First-principles data

r2SCAN meta-GGA gives RbKReF<sub>6</sub> (rubidium potassium rhenium fluoride) (P-31c) a formation energy of -2.73 eV/atom. r2SCAN meta-GGA predicts that the Sc-Zr-Al compound Sc<sub>9</sub>ZrAl<sub>2</sub> (P4/mmm) has a formation energy of -0.14 eV/atom. r2SCAN meta-GGA predicts that CaNi<sub>6</sub>Si<sub>4</sub> (calcium nickel silicide) (P-6m2) has a formation energy of -0.58 eV/atom. r2SCAN meta-GGA predicts that the Fe-Cu-Al compound Fe<sub>5</sub>CuAl<sub>6</sub> (Cmmm) has a formation energy of -0.23 eV/atom. r2SCAN meta-GGA predicts that the Cr-Ni-Pd compound CrNi<sub>3</sub>Pd (P-1) has a formation energy of 0.06 eV/atom. r2SCAN meta-GGA gives half-Heusler GePtTi a formation energy of -0.97 eV/atom. r2SCAN+rVV10 gives C<sub>12</sub>H<sub>15</sub>Cl<sub>2</sub>NO<sub>4</sub> (P-1) a formation energy of -0.32 eV/atom. r2SCAN+rVV10 gives Cs<sub>2</sub>Cu<sub>2</sub>HgCl<sub>6</sub> (cesium copper mercury chloride) (C2/m) a formation energy of -1.34 eV/atom.